CoPdAg2In [P3m1, trigonal], +0.8% biaxial strain in the (0001) plane / r2SCAN+rVV10 / electronic DOS in a window of about ±0.2 eV centered on the Fermi energy 0.494 states/eV per atom / spin polarization near the Fermi level -25.95 % / highest spin moment of any atom 2.094 μ_B / ΔE vs. the undeformed cell 1.249 meV atom⁻¹ / average in-plane stress (σ_xx + σ_yy)/2 (tensile > 0) 1.369 GPa
BaPdHgIn [R3m] / r2SCAN+SOC / electronic DOS in a window of about ±0.2 eV centered on the Fermi energy 0.533 states/eV per atom / average Fermi velocity 4.963 10⁵ m/s
MgLaNiSi2 [I-4m2, tetragonal] / WC / electronic DOS in a window of about ±0.2 eV centered on the Fermi energy 0.303 states/eV per atom
Ta3Al2 [P4/mbm] / HISS+SOC / electronic DOS in a window of about ±0.2 eV centered on the Fermi energy 0.247 states/eV per atom
Ca3Zn2Ga [P4/mmm], +1% biaxial strain in the (100) plane, other dimensions held / r2SCAN / electronic DOS in a window of about ±0.2 eV centered on the Fermi energy 0.496 states/eV per atom / ΔE vs. the undeformed cell 1.284 meV atom⁻¹ / average in-plane stress (σ_xx + σ_yy)/2 (tensile > 0) 0.873 GPa
GaAl2PN2 [P3m1, trigonal] / LDA / electronic DOS in a window of about ±0.2 eV centered on the Fermi energy 0.112 states/eV per atom
Ru5Ir [P-62m, hexagonal] / BEEF-vdW (remark: doubtful) / electronic DOS in a window of about ±0.2 eV centered on the Fermi energy 0.845 states/eV per atom
Ge2Si3C3 [P3m1, trigonal], +4.5% shear strain between [11-20] and [1-100] / PBEsol / electronic DOS in a window of about ±0.2 eV centered on the Fermi energy 0.258 states/eV per atom / ΔE vs. the undeformed cell 8.302 meV atom⁻¹ / shearing stress 4.115 GPa
Ge3C [P-6m2, hexagonal] / optB86b-vdW (remark: doubtful) / electronic DOS in a window of about ±0.2 eV centered on the Fermi energy 0.187 states/eV per atom
Ti2Mo2C3 [C2/m, monoclinic], on the lattice of Ti2Cr2C3 / r2SCAN / electronic DOS in a window of about ±0.2 eV centered on the Fermi energy 0.355 states/eV per atom
RuCoNiAl3 [P4mm, tetragonal], -1% biaxial strain in the (110) plane / HSE03 / electronic DOS in a window of about ±0.2 eV centered on the Fermi energy 0.217 states/eV per atom / ΔE vs. the undeformed cell 3.269 meV atom⁻¹ / average in-plane stress (σ_xx + σ_yy)/2 (tensile > 0) -4.466 GPa
ordered Mo1.5W0.5N [Pmm2, orthorhombic], +2% uniaxial strain along [001], other dimensions held / r2SCAN+SOC / electronic DOS in a window of about ±0.2 eV centered on the Fermi energy 0.373 states/eV per atom / ΔE vs. the undeformed cell 8.521 meV atom⁻¹ / applied uniaxial stress (σ > 0 for tension) 11.02 GPa